Simulation summary

When a free-standing (101) film of 6 cation layers cut from polar orthorhombic (Pca21) ZrO2 (polar axis c, with 1 × (OH⁻ added on the positive face and H⁺ added on the negative face) per 37 Å² cell) is calculated with PBEsol on r2SCAN+rVV10 geometries (remark: not checked against measurements; the bare film is only metastable), the energy change from the bare film (per pair of charges put on the faces, taking up H2O, negative if favorable) is -2.565 eV.